DFT results

Crystal	Space group	Functional	Computed electronic band gap [eV]	observed
Li2CdGeO4	I-42m, #121	DFT-HSE06	3.91	-
Na2B5C2N3	C2/c	DFT-r2SCAN	1.47	-
orthorhombic CaHfO3	Pnma	DD-r2SCANH with spin-orbit coupling	7.19	-
Co16B15	Cm, #8	DFT-r2SCAN	0.00	-
SrMgBe4As4	P-3m1	DFT-HSE06	0.97	-
Na5AlO4	Pmmn, #59	DFT-r2SCAN	3.06	-
ordered In0.5Al1.5O3	R3, #146	r2SCANh	5.47	-
Li3Hf9N11	P63mc	DFT-r2SCAN	0.00	-
MgBeHfS4	Pnma, #62	DFT-r2SCAN	1.92	-
AgMn12Se12At	P1	DFT-HSE06	2.67	-
Pd3Sn2Ge	Pnma, #62	DFT-r2SCAN	0.00	-
B-Ta2O5	C2/c	DFT-HSE06	4.78	Ta2O5 (phase not stated): band gap 4.0 eV
WRe	P42/mmc	DFT-r2SCAN	0.00	-
Cs2SiI6	Fm-3m, #225	DFT-HSE06	1.01	-
Bi3ScO6	R-3, #148	DFT-r2SCAN	2.80	-
Li4ZnTeO6	C2/c, #15	DFT-HSE06	4.95	-
Ca2LaReO4(PO4)2	I41/amd	DFT-HSE06	3.24	-
barite-type SrSO4	-	DFT-HSE06	8.03	-
Pb4Mg2Nb3SbO20	Pc	DFT-HSE06	0.82	-
Cd4Al6Te13	I-43m	HSE06+D3	1.40	-
inverse spinel MgIn2O4	Imma, #74	DFT-r2SCAN	2.01	-
MnFeO2	C2/m, #12	r2SCAN+U	1.64	-
Mg4TeSe3	R-3m	an optimally tuned hybrid with spin-orbit coupling	1.35	-
NiGe(OH)6	P21	r2SCANh	5.11	-